Zr2O2STe [P21] by LDA -> average distance d_avg from Zr to the 3 nearest atoms 2.105 Å